MoO3 (R3c, No. 161) / r2SCAN+rVV10 / net magnetization 0.00 Bohr magnetons per atom
Mg2Ni4SnSb (P4/mmm, No. 123) / GGA-PBEsol / net magnetization 0.00 Bohr magnetons per atom
FeBe3B2 (Imm2, No. 44) / r²SCAN / net magnetization 0.00 Bohr magnetons per atom
LiNbGa2 (P4/mmm, No. 123) / GGA-PBEsol / net magnetization 0.00 Bohr magnetons per atom
Rb2Te2 (P63/mmc) / r2SCAN+rVV10 / net magnetization 0.00 Bohr magnetons per atom
Si2Te3 (R-3m, No. 166) / vdW-DF-cx / net magnetization 0.00 Bohr magnetons per atom
rutile-type ZrO2 (P42/mnm) / HSE / net magnetization 0.00 Bohr magnetons per atom
LiSiAsO5 (P-1) / r²SCAN / net magnetization 0.00 Bohr magnetons per atom
Li2AgTaTe4 (P2/m, No. 10) / r²SCAN / net magnetization 0.00 Bohr magnetons per atom
BaSbO3 (Fm-3m, No. 225) / r²SCAN / net magnetization 0.00 Bohr magnetons per atom
AlGeAs (Imm2) / r2SCAN+rVV10 / net magnetization 0.00 Bohr magnetons per atom
r-BN (R3m) / r2SCAN+D4 / net magnetization 0.00 Bohr magnetons per atom
CaGeN2 (Pna21) / r²SCAN / net magnetization 0.00 Bohr magnetons per atom
Y3BiTe2 (Immm) / r2SCAN+rVV10 / net magnetization 0.00 Bohr magnetons per atom
YSi3O2 (P-3m1, No. 164) / r²SCAN / net magnetization 0.00 Bohr magnetons per atom
ZnBe2O3 (I-4m2, No. 119) / HSE / net magnetization 0.00 Bohr magnetons per atom
LuTe2 (P-3m1) / r2SCAN+D4 / net magnetization 0.00 Bohr magnetons per atom
Al(SeO4)F (C2/c, No. 15) / HSE / net magnetization 0.00 Bohr magnetons per atom
Cs2BeGeTe4 (Fddd, No. 70) / r2SCAN+rVV10 / net magnetization 0.00 Bohr magnetons per atom
LiIn2Al3S8 (Imm2, No. 44) / r2SCAN+rVV10 / net magnetization 0.00 Bohr magnetons per atom
Mg2Cu3Zn (P63/mmc, No. 194) / GGA-PBEsol / net magnetization 0.00 Bohr magnetons per atom
K2Hg3Cd3PoTe6 (P-6) / r2SCAN+rVV10 / net magnetization 0.00 Bohr magnetons per atom
stannite-type CuZn2GaSe4 / r2SCAN+rVV10 / net magnetization 0.00 Bohr magnetons per atom
MgZn3Sb4 (P21, No. 4) / r²SCAN / net magnetization 0.00 Bohr magnetons per atom